Calculated properties

Ti2Sn [I4/mmm]
functional: RPA@PBEsol
remark: doubtful: it includes the strain energy of another functional's geometry
formation energy: -0.4 eV per atom

HfTi3C2N2 [I4/mmm]
functional: rev-vdW-DF2
formation energy: -1.5 eV per atom

LaPd5Al2 [I4/mmm]
functional: DFT-PBEsol
formation energy: -0.9 eV per atom

KIn₂TaSe₄ [I-42m, no. 121]
functional: r2SCAN+D3(BJ)
formation energy: -0.8 eV per atom

ZrAl₂Si [I4/mmm, no. 139]
functional: DFT (LDA)
formation energy: -0.5 eV per atom

InGa2AlP4 [Pmm2]
functional: DFT-r2SCAN
formation energy: -0.5 eV per atom

ordered Ga₀.₂₅Al₁.₇₅NSb [R3m, no. 160]
functional: DFT-r2SCAN
formation energy: -0.5 eV per atom

MoSn₂Se₆ [C2/m, no. 12]
functional: DFT-HSE06
remark: doubtful: it includes the strain energy of another functional's geometry
formation energy: -0.4 eV per atom

AlBF₄ [I-42m, no. 121]
functional: PET-MAD-S 1.6 (machine-learned potential)
formation energy: -2.5 eV per atom

SnGe6Si [R3m]
functional: GAM
formation energy: 0.0 eV per atom

LaZrC [Pmmn, no. 59]
functional: DFT-r2SCAN
formation energy: -0.5 eV per atom

ordered HgS₀.₂Se₀.₆Te₀.₂ [Imm2, no. 44]
functional: DFT-r2SCAN
formation energy: -0.2 eV per atom

Ta₂NbRe [Fm-3m, no. 225]
functional: DFT-PBEsol
formation energy: -0.2 eV per atom

In4AlP5 [I-4m2]
functional: DFT (LDA)
remark: doubtful: it includes the strain energy of another functional's geometry
formation energy: -0.3 eV per atom

W₂VSi₂Ge [Cmmm, no. 65]
functional: DFT (LDA)
remark: doubtful: it includes the strain energy of another functional's geometry
formation energy: 0.1 eV per atom

SnMoS₂Se₂ [P-6m2, no. 187]
functional: rVV10
formation energy: -0.4 eV per atom

AgCuCdSiTe4 [I-4]
functional: DFT-r2SCAN
formation energy: -0.2 eV per atom

ordered Ta₀.₅Nb₀.₅Cr₂ [F-43m, no. 216]
functional: RPA@r2SCAN
formation energy: -0.1 eV per atom

CsNaPdO₂ [C2/m, no. 12]
functional: DFT-HSE06
formation energy: -1.0 eV per atom

ScIr2AgB2 [Cmmm]
functional: r2SCAN+D3(BJ)-ATM
formation energy: -0.3 eV per atom

In₂Ga₂SbN₅ [R3m, no. 160]
functional: DFT-PBEsol
formation energy: 0.1 eV per atom

Lu₂S₂Se [Immm, no. 71]
functional: rev-vdW-DF2
formation energy: -2.1 eV per atom

SrLaPt₂As₂ [P-3m1, no. 164]
functional: vdW-DF3-opt2
formation energy: -1.2 eV per atom

Be₃Hg₂ZnS₆ [P3m1, no. 156]
functional: DFT-PBEsol
formation energy: -0.6 eV per atom